Calculated properties

dissociation of adsorbed CH2C into adsorbed CHC and adsorbed H on the Ru/Si-terminated (110) surface of CsCl-type RuSi by r²SCAN+rVV10//rev-vdW-DF2 (remark: the same calculation in rev-vdW-DF2 missed its lab check) → activation barrier from the adsorbed reactant 1.44 eV
elementary step cyclo[CH2CH2CH2CH2CH2]* → cyclo[CH2CH2CH2CH2CH]* + H* on the Ru(10-11) surface by RPBE//rev-vdW-DF2 (remark: the reactant is unbound in this method, so this means little) → activation barrier from the adsorbed reactant 0.71 eV
reaction AlCpCl* → Al(Cp)* + Cl* on Al/Sc-terminated Al3Sc(111) by rev-vdW-DF2 (remark: this method missed its lab check) → activation barrier from the adsorbed reactant 0.17 eV
H-transfer step from adsorbed SiH(CH3)2 to the W(110) surface, SiH(CH3)2* → Si(CH3)2* + H* by RPBE//rev-vdW-DF2 → activation barrier from the adsorbed reactant 0.17 eV
MoNF* decomposition to MoN* + F* over Mo/N-terminated β-Mo2N(001) by optB88-vdW//rev-vdW-DF2 (remark: the same calculation in rev-vdW-DF2 missed its lab check) → activation barrier from the adsorbed reactant 1.16 eV
SiH2I2* → SiH2I* + I* on the Si-terminated NiSi2(111) surface by RPBE//rev-vdW-DF2 (remark: the reactant is unbound in this method, so this means little) → activation barrier from the adsorbed reactant 0.41 eV
the reaction Al(Me-amd)* → Al* + Me-amd* on Al-terminated RuAl(100), Me-amd: N,N'-dimethylacetamidinate by r²SCAN+rVV10//rev-vdW-DF2 (remark: the same calculation in rev-vdW-DF2 missed its lab check) → activation barrier from the adsorbed reactant 0.13 eV
elementary step CH3NH* + * → CH3* + NH* on Ni(111) by RPBE//rev-vdW-DF2 → activation barrier from the adsorbed reactant 1.30 eV